Formula; Case; Method; Remark; Classical electron capture barrier at charge -3 from the configuration coordinate diagram [eV]
monoclinic HfO2; As dopant on a Hf site, total magnetic moment 0 μB for q = -3 and 1 μB for q = -4; HSE06; "one charge is never the lowest (negative U); the same atoms are lower as another defect; a lower electronic state was found; it has rearranged away from the named sites; one vibration describes it poorly; such barriers missed their lab check, and real ones can be far lower"; 1.76